HfZrO4 (Pc), Al on Hf's site next to F on O's site, polar orthorhombic phase, Hf and Zr in alternate (001) planes, charge 0, on the O site with 2 Hf at 2.04 to 2.13 Å and 1 Zr at 2.17 Å, atom: F with 1 Al at 1.99 Å, 1 Hf at 2.39 Å, 1 Zr at 2.44 Å and 1 O at 2.54 Å, part of the defect; r²SCAN ΔSCF (remark: such values missed their lab check, which had only other elements); F 1s core-level binding energy shift relative to substitutional F on the O site in charge state +1: -0.81 eV; F 1s BE shift due to initial-state effects, relative to the F-on-O defect at q = +1: -0.82 eV; core-hole screening contribution to the F 1s binding-energy shift with respect to substitutional F_O with charge +1: 0.01 eV
gaseous SnCl2(NHMe2), name: dichloro(dimethylamine)tin; PBE0-D3(BJ)//ωB97X-D3(BJ) (remark: not checked against measurements); ionization energy without geometry relaxation: 8.80 eV; adiabatic IP: 8.38 eV; electron affinity (adiabatic): 0.77 eV; anion VDE: 2.04 eV
cubic elemental tantalum (No. 229), unsupported (110) film with a thickness of 1.17 nm, made, 5 atomic planes, ordered array of 6.5 Cl adatoms per nm² on the upper surface; PBEsol + non-self-consistent spin-orbit coupling on rescaled r²SCAN geometries; N(EF) per atom of the conductor: 1.29 states/(eV atom)
fragmentation of adsorbed SiH3CH3 into CH3 and SiH3 adspecies on Si-terminated t-MoSi2(112); RPBE//rev-vdW-DF2 (remark: the surface itself rearranges; the reactant is unbound in this method, so this means little); activation energy from the adsorbed reactant: 1.48 eV
orthorhombic Hf0.5Zr0.5O2(100) slab supported on non-crystalline SiO2, Zr atom (bonded to 7 O at 2.09 to 2.32 Å; 3.8 Å from the defect's centre; 3.6 Å into the orthorhombic Hf0.5Zr0.5O2 from the interface) at interstitial H (charge +1; 2.2 Å into the orthorhombic Hf0.5Zr0.5O2 from the interface) in a stack; PBEsol ΔSCF on HSE06 geometries (remark: atoms' shifts narrowly missed their lab check; one small model of the interface; the alloy is an ordered stand-in); core-level Zr 3d binding-energy shift (relative to the mean line inside the orthorhombic Hf0.5Zr0.5O2 without the defect): 0.15 eV; initial-state part of the Zr 3d shift (relative to the mean line inside the orthorhombic Hf0.5Zr0.5O2 without the defect): 0.15 eV; core-hole screening contribution to the Zr 3d BE shift, referenced to the average over interior sites of defect-free o-Hf0.5Zr0.5O2: 0.00 eV
O vacancy with added N near the amorphous Al2O3/amorphous InGaZn4O7 interface, d_int = 1.9 Å (in a-Al2O3, from interface #1); DFT (r2SCAN) (remark: one site in one model; a lower structure may be missing; includes a wider rearrangement of the stack; its depth differs with its charge; not checked against measurements); binding energy with respect to atomic N (positive = exothermic binding), q = +2 → +2: 0.82 eV
the reaction CH2OH* → CH2* + OH* on Sc/Si-terminated ScSi(010) (axes c < a < b); optB88-vdW//rev-vdW-DF2 (remark: not checked against measurements; the program warned about an electronic state); ΔEr (each adsorbed species calculated separately): -1.27 eV
amorphous 5:1:6 indium-gallium-zinc oxide, O atom (bonded to 1 In and 3 Zn; 3.10 Å from the defect) at an O vacancy holding one H (charge +1; as H on metal; the missing O was bonded to 2 In and 2 Zn; nearest metals Zn at 2.2 Å, In at 2.2 Å, Zn at 2.6 Å, Zn at 2.6 Å and In at 2.7 Å); DFT (r2SCAN) (remark: such values missed their lab check; a learned potential made the glass); ¹⁷O quadrupolar coupling constant C_Q: -2.62 MHz; electric field gradient asymmetry parameter: 0.58
amorphous 1:1:2 indium-gallium-zinc oxide, Zn atom (bonded to 3 O; to 4 O without the defect; 3.17 Å from the defect) at interstitial H (charge -1; as a hydroxyl; nearest metals Zn at 2.5 Å, Zn at 2.5 Å, Zn at 2.6 Å, Ga at 2.7 Å and In at 2.8 Å); LAK on r²SCAN geometries (remark: such values missed their lab check; a learned potential made the glass; metals trap two of the electrons, and in HSE06 such forms are almost never as stable as charge +1; includes a lasting rearrangement of the glass); nuclear quadrupole coupling constant C_Q of ⁶⁷Zn: -19.0 MHz
V-substituted orthorhombic Pca2_1 Hf0.5Zr0.5O2 (V on 12.5% of cation sites) compensated by vacancies on 3.12% of cation sites, σ = 0, Zr14Hf13V4O64 SQS (one configuration), lowest path found for P reversal of 32 f.u., no constraint on the path; HSE06 on r²SCAN+rVV10 geometries; calculated E_gap (at the transition state): 2.95 eV
MoO2Cl2 adsorbed on 4H-SiC(0001), with one OH on each top Si atom, coverage 1.02 per nm², intact; r²SCAN+rVV10 (remark: an idealized termination); net Bader charge of the adsorbate: 0.00 e; vacuum level shift upon adsorption: -0.31 eV
cubic boron nitride (No. 216), glide on (111) with slip vector 1/2[1-10], shuffle-set slip, εzz = −3% (z along the slip-plane normal), with the work term for the corresponding constant stress; HSE06 on r²SCAN geometries (remark: not checked against measurements); unstable stacking-fault energy, relaxed only along the normal: 8536 mJ/m²
gas-phase reaction Ta((CH3)3CN)(N(CH3)2)3 → TaH((CH3)3CN)(N(CH3)2)2 + CH3NCH2; rev-vdW-DF2//PBE0-D3(BJ) (remark: not checked against measurements); ΔrH(298 K): 175.0 kJ/mol
CH3CHO adsorbed on Ru(10-15); RPBE//rev-vdW-DF2 (remark: the same calculation in rev-vdW-DF2 missed its lab check); adsorbate binding energy (negative = attractive): -0.88 eV; ΔEf (vs. CH4(g), H2O(g), H2(g)): 1.83 eV
Al-Ta co-doped m-ZrO2 (P21/c), 6.25 cat% Al and 6.25 cat% Ta, in-plane lattice fixed to the polar phase's (001) plane at 0% biaxial strain, most stable orientation of this phase, one Zr28Al2Ta2O64 special quasirandom structure; DFT (PBEsol) (remark: not checked against measurements); pseudocubic short-axis length: 5.012 Å; intermediate axis length of the pseudocubic unit cell: 5.257 Å; longest edge of the pseudocubic cell: 5.260 Å
silicon dangling bond back-bonded to three oxygen atoms near the interface of SiO2 with Si0.75Ge0.25(001) coherently strained to Si, 3.6 Å into the amorphous SiO2 from interface 2, total charge 0, reaction: Si-F + H2O → Si-OH + HF; HSE06 + transition-state theory with a kT/h prefactor (remark: one path at one site in one model; not checked against measurements); log10(k_forward [s⁻¹]), ZPE included, at 125 °C: -1.7; log10(k_forward [s⁻¹]), ZPE included, at 400 °C: 4.5
MoCl4* → MoCl3* + Cl* on Mo(110) precovered with 23.2 B/nm², in-plane cell area 1.12 nm²; harmonic transition-state theory on optB88-vdW//rev-vdW-DF2 (remark: the same calculation in rev-vdW-DF2 missed its lab check on clean surfaces' barriers; an adsorbed state may be short-lived; the barrier may be too low, as DFT didn't follow the whole path; may be too fast, as any rise to the separated fragments isn't counted); log10 of the forward rate coefficient in s⁻¹ at 200 °C: 5.2; log10 of the forward rate coefficient in s⁻¹ at 300 °C: 6.7; log10 of the forward rate coefficient in s⁻¹ at 400 °C: 7.6
orthorhombic AlHf (No. 63), vacant aluminum site; PBEsol + transition-state theory with r²SCAN vibrations (remark: the same calculation in r2SCAN missed its lab check on diffusion in compounds; a lower path may exist); log10(D_defect,b / cm² s⁻¹) at 300 °C: -44.4
H in place of O at the 180° domain wall on (010) in polar orthorhombic (Pca21) HfO2, with the tetragonal pattern reversed and the polar layers in register, which is locally Pbca, charge +1, defect at (0.25, 0.75, 0.25) of the non-polar parent's cell, 3-fold O site, one defect per 53 Å² of wall, wall moving with oxygen crossing the cation plane; r²SCAN+rVV10 (remark: not checked against measurements); domain-wall motion barrier without the defect, for the same wall area: 0.826 eV
oxygen vacancy in TiN(001)/monoclinic HfO2(010)/TiN(001) capacitor stack with 3.7 nm⁻² of additional oxygen, 2.0 Å from the terminating plane of the electrode at interface 1, local bonding 2 Hf + 1 Ti, density per area 9.4×10¹³ cm⁻²; hybrid DFT (HSE06) (remark: one site in one model; only metastable here; includes a wider rearrangement of the stack; only its sign was checked against measurements); electron barrier shift (positive for an increase in effective work function): -0.33 eV
the gas-phase dissociation GeMeCl⁺ → GeCl⁺ + CH3; ωB97M-V//ωB97X-D3(BJ) (remark: not checked against measurements); dissociation energy D_0: 1.24 eV
gaseous Nb(NtBu)⁻, triplet, anion of: (tert-butylimido)niobium; B2GP-PLYP-D3(BJ)//ωB97X-D3(BJ) (remark: the singlet is spin-contaminated, so the true gap is probably about twice this; spin-contaminated); singlet energy relative to the triplet (without ZPE): 0.24 eV
non-crystalline ZrO2 confined between the (001) faces of two TiN electrodes, Zr atom (bonded to 7 O at 2.06 to 2.43 Å and 1 N at 2.82 Å; 2.9 Å into the amorphous ZrO2 from the electrode's outer plane) in a stack; DFT (r2SCAN) (remark: one small model of the interface; the stack has a lower, rebuilt form); ground-state net Bader charge on the zirconium atom: 2.70 e; number of electrons gained by the core-ionized atom in bands within ~1 eV of EF: 0.69
Si0.5Ge0.5(100)-(2×1) with one F per dimer atom, etch step (*Si)2(*SiF)GeF → the surface without it + GeF2(g) (GeF2 leaving, with its neighbour's F), initial bond lengths at one Ge site: Ge–F 1.74 Å, Ge–Si 2.40, 2.41, 2.46 Å, cell area 1.22 nm²; RPBE//r²SCAN+rVV10 (remark: not checked against measurements; one random arrangement of the alloy); ΔE to separated products, best site found: 3.44 eV
regular Hf-O bonding site near the all-amorphous interface of HfO2 on InGa3Zn2O8, 1.6 Å into the amorphous HfO2 from interface 2, total charge 0, reaction: Hf-O + HF → Hf-F + H-O; hybrid DFT (HSE06) (remark: one path at one site in one model; a doubtful saddle; no saddle lies above both ends; more than one step, with one saddle converged; not checked against measurements); reverse barrier: 1.14 eV
isolated neutral Ni–Hf atom pair, lowest state identified, spin-unrestricted SCF; scalar-relativistic MP2 (remark: less sure, as one determinant describes the pair poorly; unlike r2SCAN's); number of spin-up minus spin-down electrons with the atoms 2 Å apart: 2
wurtzite-type Al0.75Sc0.25N with indium substituted on 12.5% of the cation sites, unstressed, disorder represented by a single Al30Sc12In6N48 quasirandom cell; r²SCAN+rVV10; average Born effective charge of Al perpendicular to the c axis: 2.62 e; mean Born dynamical charge of Al along [0001] or [001] (c axis): 2.73 e; average Born effective charge of In perpendicular to the c axis: 2.70 e; mean Born dynamical charge of In along [0001] or [001] (c axis): 2.89 e; average Born effective charge of Sc perpendicular to the c axis: 2.99 e; mean Born dynamical charge of Sc along [0001] or [001] (c axis): 3.26 e
cubic copper (No. 225), [1-12]-oriented step edge on the (110) face, unreconstructed, monatomic height; r²SCAN+rVV10 on rescaled PBEsol geometries (remark: this method missed its lab check); step formation energy β per unit length extrapolated to infinite terrace width from 4.1–12.4 Å wide terraces: 42.7 meV/Å
gas-phase dissociative ionization e⁻ + Ru(dmae) → Ru + dmae⁺ (rearranged) + 2 e⁻, dmae: 2-dimethylaminoethoxo; r²SCAN-D4//ωB97X-D3(BJ) (remark: not checked against measurements; a ground state's spin is unsure; an atom's spin-orbit lowering may be too small); 0 K thermochemical threshold energy: 8.29 eV
(-111)-oriented monoclinic HfO2 after surface hydroxylation (2.3 × 10¹⁴ terminal and 2.3 × 10¹⁴ bridging OH groups/cm²), N atom (bonded to 3 F, and to Hf of the surface) of intact adsorbed NF3, surface coverage 0.76 nm⁻²; r²SCAN+rVV10 (remark: at best metastable, as a reacted form is lower); smallest bond length d(N–F): 1.36 Å; maximum bond distance r_max(N–F): 1.39 Å; r(N_ads–Hf_surf): 2.71 Å; height above the topmost non-hydrogen atom of the adsorbate-free surface: 0.8 Å
amorphous-phase In2O3, O atom (bonded to 3 In; 3.38 Å from the defect) at interstitial H (charge -1; as a hydroxyl; nearest metals In at 2.6 Å, In at 2.7 Å, In at 3.0 Å, In at 3.1 Å and In at 3.2 Å); HSE06 on r²SCAN geometries (remark: such values missed their lab check; a learned potential made the glass; it may ionize in a larger cell; metals trap two of the electrons, and in HSE06 such forms are almost never as stable as charge +1; includes a lasting rearrangement of the glass); ¹⁷O quadrupolar coupling constant C_Q: 5.53 MHz
otherwise H-covered Si(001)-2×1, strained by −3.0% in its plane, reaction Cl* + H* → HCl(g) (recombinative desorption; both atoms leave one Si atom) with both atoms from the first of two neighbouring top atoms that aren't dimerised (SiH-Cl and SiH-H), 2.22 nm² cell; transition-state theory on r²SCAN+rVV10 (remark: this method missed its lab check on barriers); lg(k/s⁻¹) at 400 °C: -4.8; lg(k/s⁻¹) at 600 °C: -0.5; lg(k/s⁻¹) at 800 °C: 2.2; lg(k/s⁻¹) at 1000 °C: 4.1